Calculated properties

## amorphous InGaZnO4, O atom (bonded to 3 In and 1 Ga; 3.40 Å from the defect) at an O vacancy (charge 0; the missing O was bonded to 1 In, 1 Ga and 1 Zn; nearest metals In at 1.8 Å, Zn at 1.9 Å, Ga at 2.3 Å, In at 2.9 Å and In at 3.5 Å)
r²SCAN results
remark: such values missed their lab check; a learned potential made the glass
C_Q (e²qQ/h) of ¹⁷O: 3.30 MHz
quadrupolar asymmetry parameter ηQ: 0.62

## amorphous indium gallium zinc oxide with an atomic ratio of In:Ga:Zn = 4:2:3, O atom (bonded to 4 In; 3.94 Å from the defect) at interstitial H (charge -1; as a hydroxyl; nearest metals In at 2.6 Å, In at 2.7 Å, In at 2.8 Å, In at 2.8 Å and Zn at 3.1 Å)
HSE06 on r2SCAN geometries results
remark: such values missed their lab check; a learned potential made the glass; it may ionize in a larger cell; metals trap two of the electrons, and in HSE06 such forms are almost never as stable as charge +1; includes a lasting rearrangement of the glass
C_Q (e²qQ/h) of ¹⁷O: 2.83 MHz

## amorphous In-Ga-Zn oxide (In:Ga:Zn = 2:1:1), O atom (bonded to 3 In; to 4 In without the defect; 2.84 Å from the defect) at an O vacancy holding one H (charge +1; as H on metal; the missing O was bonded to 3 In and 1 Ga; nearest metals In at 2.0 Å, Ga at 2.0 Å, In at 2.7 Å, In at 3.3 Å and Ga at 3.6 Å)
LAK on r2SCAN geometries results
remark: such values missed their lab check; a learned potential made the glass
C_Q (e²qQ/h) of ¹⁷O: 4.50 MHz

## amorphous indium gallium zinc oxide with an atomic ratio of In:Ga:Zn = 2:2:1, O atom (bonded to 2 In and 1 Ga; 3.92 Å from the defect) at interstitial H (charge -1; as H on metal; nearest metals In at 1.9 Å, In at 2.0 Å, Zn at 2.5 Å, Ga at 2.7 Å and Zn at 3.1 Å)
HSE06 on r2SCAN geometries results
remark: such values missed their lab check; a learned potential made the glass; usually not the lowest form at this charge; includes a lasting rearrangement of the glass
C_Q (e²qQ/h) of ¹⁷O: 4.49 MHz